formula	case	functional	remark	result
Ga2O3 in the amorphous phase	O atom (bonded to 3 Ga; 3.06 Å from the defect) (the lower in coupling of 2 such) at an O vacancy with one H 3.0 Å away (charge -1; as H on metal; the missing O was bonded to 3 Ga; the metals nearest to the vacant site are Ga at 1.5 Å, Ga at 1.8 Å, Ga at 2.3 Å, Ga at 3.2 Å and Ga at 3.5 Å)	r2SCAN meta-GGA	such values missed their lab check; a learned potential made the glass; metals trap two of the electrons	electric quadrupole coupling constant C_Q of the O-17 nucleus -4.88 MHz; EFG tensor asymmetry 0.87
amorphous Ga-Zn oxide (Ga:Zn = 5:1)	O atom (bonded to 3 Ga at 1.84 to 1.92 Å), defect-free, quenched sample 6	r2SCAN meta-GGA	such values missed their lab check; a learned potential made the glass	electric quadrupole coupling constant C_Q of the O-17 nucleus 6.69 MHz; EFG tensor asymmetry 0.25
a-InGaZnO (In:Ga:Zn = 2:1:3)	O atom (bonded to 2 In, 1 Ga and 1 Zn; 2.64 Å from the defect) at interstitial H (charge -1; as H on metal; nearest metals In at 1.8 Å, Ga at 1.9 Å, Zn at 2.5 Å, Zn at 3.2 Å and In at 3.3 Å)	LAK on r2SCAN geometries	such values missed their lab check; a learned potential made the glass; usually not the lowest form at this charge; includes a lasting rearrangement of the glass	electric quadrupole coupling constant C_Q of the O-17 nucleus 2.97 MHz
a-InGaZnO (In:Ga:Zn = 3:2:1)	O atom (bonded to 3 In and 1 Zn at 2.07 to 2.29 Å), quenched structure 6, no defects	HSE06 on r2SCAN geometries	such values missed their lab check; a learned potential made the glass	electric quadrupole coupling constant C_Q of the O-17 nucleus 2.19 MHz